Computed values

| formula | space group | system | method | remark | result |
|---|---|---|---|---|---|
| non-crystalline Si3N4 with 4.3 surface NH2 and 4.3 surface NH per square nanometer | - | reaction benzaldehyde → C7H6O* (in which the surface's Si-N bond parts), 1.16 nm² surface unit cell, gas-phase pressure of 10 Pa | transition-state theory on optB88-vdW//r2SCAN+rVV10 | r2SCAN+rVV10 missed its lab check on sticking probabilities; its edge-sharing tetrahedra may be unusually reactive; one patch of a glass that a learned potential made; the slab has a lower form | Arrhenius activation energy referenced to the adsorbed state at 250 °C 1.23 eV; common logarithm of the forward reaction rate coefficient (per second, from the adsorbed state) at 250 °C -0.8; log10 of the back-reaction rate constant in s⁻¹ at 250 °C -1.8; log10(r_fwd / s⁻¹) per site at 250 °C, reverse reaction neglected -6.2 |
| gas-phase dissociative electron attachment e⁻ + ZnMe(OtBu) → ZnMe + OtBu⁻ | - | - | PBE0-D3(BJ)//ωB97X-D3(BJ) | not checked against measurements | E_th (thermochemical, 0 K) 1.99 eV |
| Hf(NEt2)4 adsorbed on hydroxylated anatase TiO2(001), with 4.7 terminal OH per nm² | - | coverage 0.39 per nm², reacted: HfC16H41N4 (with H from the surface, unbound) | rev-vdW-DF2//r2SCAN+rVV10 | not checked against measurements; the real surface's reconstruction is left out; other products may be lower | adsorption energy of the reacted state relative to the gas-phase molecule (negative if exothermic) -1.92 eV |
| clean Cu(111) surface | - | reaction HfCp(NMe2)3 → Hf(C5H5)(NMe2)2* + NMe2* (HfCp(NMe2)3 = (cyclopentadienyl)tris(dimethylamido)hafnium) at a full inhibitor layer of acetic acid (bound by AcOH → C2H3O2* + ½ H2; 6.7 per nm²), less one molecule per cell,, 1.48 nm² surface unit cell, gas-phase pressure of 10 Pa | transition-state theory on rev-vdW-DF2//r2SCAN+rVV10 | not checked against measurements; a product has no bond to the surface, and might desorb; a surface atom is drawn up, over an unknown barrier; from a constrained structure, not a true saddle; the inhibitors move aside, over an unknown barrier; the product can fall back, so it assumes a further step that takes 1 s; with estimated vibrations | log10(net TOF / s⁻¹) at 150 °C, without competing reactions -20.8; log10(net TOF / s⁻¹) at 250 °C, without competing reactions -20.1; log10(net TOF / s⁻¹) at 350 °C, without competing reactions -19.6 |
| adsorbed H atoms on the Si-terminated PtSi(011) facet (b < a < c setting) | - | periodic surface cell of 1.58 square nanometres | rev-vdW-DF2 | not checked against measurements; the surface itself rearranges | ΔE_f per adsorbate at 15.2 nm^-2 vs. H2(g), mean -0.08 eV; ΔE_f per adsorbate at 17.7 nm^-2 vs. H2(g), mean 0.01 eV; ΔE_f per adsorbate at 20.3 nm^-2 vs. H2(g), mean 0.08 eV; ΔE_f per adsorbate at 23.4 nm^-2 vs. H2(g), mean 0.18 eV |
| quartz-type germania | - | substitutional N impurity at the O site, charge 0, spin 1/2, about C1 symmetry, nucleus: O with 2 Ge at 1.74 to 1.75 Å, 3.29 Å from the atom with the most spin | HSE06 | - | ¹⁷O Fermi contact term -3.18 MHz; anisotropic ¹⁷O hyperfine coupling constant b (A∥ = a + 2b) -1.03 MHz; ¹⁷O quadrupole coupling constant -7.53 MHz; η_EFG 0.63; integrated spin magnetization in the atom's Voronoi volume 0.006 electrons; p-orbital spin population in the atom's PAW sphere 0.004 electrons |
| silicon-I | - | pair made of Au at a substitutional site and Sb at a substitutional site, net magnetization 1 μB (q = +1), 2 μB (q = 0) | DD-r2SCAN | the spin is unsure; such values missed their lab check | photoluminescence linewidth at 0 K for recombination of a conduction-band electron with the defect in charge state +1 0.10 eV; free-to-bound emission linewidth at 0 K (hole capture in charge state 0) 0.09 eV |
| the gas-phase abstraction Al(CH3)3 + CH3 → Al(CH2)(CH3)2 + CH4 | - | - | PW6B95-D3(BJ)//ωB97X-D3(BJ) | - | ΔH of reaction at 298 K -30.2 kJ/mol |
| TS1 structure on the aqueous-phase pathway for Si–O scission of Si(OH)2F-OSi(OH)3 (a molecular model of SiO2) by the OH⁻ anion | - | 4 further explicit waters, etchant at 1 mol/L, associative path; at this point: Si-O forms and H transfer | B3LYP-D4/C-PCM | - | internuclear distance of the scissile Si–O bond to the leaving group 1.667 Å; imaginary frequency (absolute value) 728 cm⁻¹; internuclear distance of the nascent Si–O bond 1.924 Å; forming bond–leaving group bond angle 88 deg |
| isolated slab with 8 metal-atom layers built from bulk Fm-3m HfO2 in the (110) orientation | - | H2O uptake: 3 per 36 Å² per face | LDA on r2SCAN+rVV10 geometries | not checked against measurements; the film left that phase as it relaxed, and what it became depends on the search; some molecules are loosely bound and turn easily; sensitive to the arrangement of H | magnitude of the vacuum-level offset between the two faces 1.39 eV |
| gaseous SiMe3(OMe) | - | name: methoxytrimethylsilane | ωB97X-D3(BJ) | - | largest C–Si–O bond angle 110 deg |
| AlN(10-10), with one NH2 on each top Al and one H on each top N, after adsorbing 4.3 HF per nm² | - | 0.93 nm² cell | r2SCAN+rVV10 | from a provisional projection | average ICOHP of the F-Al bonds for added F coordinated to 1 Al -7.04 eV; mean ICOBI per F–Al bond, added F with 1 Al neighbours 0.55 |
| beta-gallium(III) oxide | C2/m | pair made of a substitutional Si impurity at the Ga site and interstitial O, charge 0, spin 1/2, on the Ga site with 4 O at a mean 1.84 Å, about C1 symmetry, nucleus: O with 1 Si at 1.70 Å, part of the defect and with the most spin | HSE06 | this charge is never the stable one | principal component of A(¹⁷O) with the smallest absolute value 71.8 MHz; principal component of A(¹⁷O) with the second-largest magnitude 73.4 MHz; ¹⁷O A-tensor eigenvalue of largest magnitude -267 MHz; core spin-polarisation contribution to A_iso(¹⁷O) 97.8 MHz |
| zinc oxide (ZnO) | P63mc | I_2 stacking fault on (0001), ε_∥ = +2% (biaxial, in-plane, tension positive) | LDA on r2SCAN geometries | - | change in electron potential energy across the fault in the direction of the cation face -0.245 eV |
| CH2NH surface species on an MoSi2(112) slab (tetragonal, Si-terminated) | - | - | detailed balance with unit sticking on r2SCAN+rVV10//rev-vdW-DF2 | the same calculation in rev-vdW-DF2 missed its lab check on binding energies | log10 of the thermal desorption rate constant k_des in s⁻¹ at 200 °C -2.7; log10 of the thermal desorption rate constant k_des in s⁻¹ at 300 °C 0.8; log10 of the thermal desorption rate constant k_des in s⁻¹ at 400 °C 3.2 |
| two-atom system of uncharged Co and Zn in free space | - | lowest state identified, atoms colliding head-on, vs. initial relative kinetic energy | scalar-relativistic ωB97M-V | not checked against measurements | closest-approach distance at 1000 eV 0.533 Å; closest-approach distance at 3000 eV 0.3806 Å |